| compound | system | method | remark | result |
|---|---|---|---|---|
| reaction Ni(dmap)2* → Ni(CH3N(CH3)CHCH(CH3)O)(dmap)* + H* on Ni/Si-terminated NiSi(111) | dmap: 1-dimethylamino-2-propoxide | rev-vdW-DF2 | this method puts whole depositions too far uphill | reaction energy (each species adsorbed separately) -1.80 eV |
| Rh(acac)(CO)* on the Rh(111) surface | acac: acetylacetonate | rev-vdW-DF2 | - | Rh-C bond length within the adsorbate 1.98 Å |